First-principles data

With MACE-MPA-0+D3(BJ) (machine-learned potential), we obtain for ZnHg3W2O8 (P1) an average volume per atom of 16 Å³ per atom.
With DFT (r2SCAN), we obtain for HfThBr8 (No. 119) a computed band gap of 2.9 eV.
Calculations on ordered In0.5Ga0.5S (No. 8) (in the unit cell of InGaSe2) with HSE06+D3(BJ) yield a computed direct band gap of 2.242 eV.
Calculations on Ta5Cr (No. 164) with DFT (PBEsol) yield a softest optical mode frequency at q = 0 (negative if unstable) of 104.8 cm^-1.
With MS-B86bl, we obtain for Sr2CuO3 (No. 71) a mean density of states in a window of roughly ±0.2 eV centred on E_F of 0.118 states/eV per atom.
Calculations on Cs3RbH4Se4 (No. 1) with DFT (r2SCAN) yield a m_h* (harmonic average over directions) of 1.031 m_0, a modulus of rigidity (Hill average) of 4.00 GPa, a Hill-averaged Young's modulus of 10.62 GPa, a frequency of the highest optical mode at Γ in the computed cell of 2368 cm^-1, a ΔE_mix vs. P-1 CsHSe and P-1 RbHSe of 3.711 meV per atom and a Poisson's ratio ν_H in the Hill approximation of 0.328.
Calculations on YZrB4 (No. 191) with DFT (r2SCAN) (remark: without LO-TO splitting) yield a highest optical phonon frequency at Γ of 740 cm^-1.
With hybrid DFT (HSE06), we obtain for Mn3Zn2Al (No. 65) an average volume per atom of 16 Å³ per atom.